formula; symmetry; case; method; remark; result; observed
Pt2Pd2Se4TeS3; -; atomically thin sheet; PBEsol; doubtful: it includes the strain energy of another functional's geometry; ΔE_mix vs. isostructural 2D PtPdSe2S2 and 2D PtPdSe2Te2 4.107 meV/atom; -
SiGe4C3; P-43m; -; PET-OMat-S (machine-learned potential); -; "maximum zone-centre phonon frequency ω_max of the modelled cell 613.0 cm-1; mixing energy relative to Si5C3 and Ge5C3 in the P-43m structure 50.59 meV/atom"; -
monoclinic ordered MoSe1.25S0.75; Cm, monoclinic; neutral Se vacancy (site 5 of 5), 24 atoms per supercell, pure elements as reference; PET-OMat-S (machine-learned potential); doubtful: it includes the strain energy of another functional's geometry; ΔE_f 2.7 eV; -
rock-salt PbSe; -; neutral F at an interstitial site, 32-atom supercell; LAK; -; "calculated largest energy gap near the Fermi level 1.099 eV; calculated highest occupied to lowest unoccupied eigenvalue gap 0.000 eV"; undoped PbSe (halite, Fm-3m): band gap = 0.27 eV
Bi6Sb2SeS11; -; atomically thin sheet; PBEsol; doubtful; electron affinity 5.3 eV; -
orthorhombic Ba3LaAs2; Immm, orthorhombic; -; PBEsol; -; DOS within ~0.2 eV of E_F 0.839 states/eV per atom; -
(1 0 0)-oriented orthorhombic HgLiTe surface; Pnma, orthorhombic; 7.8 Å thin film; r2SCAN; -; calculated E_g^dir 1.053 eV; -
IrO2; Pa-3; (001) surface, 9.7 Å film; r2SCAN; -; work function 5.5 eV; -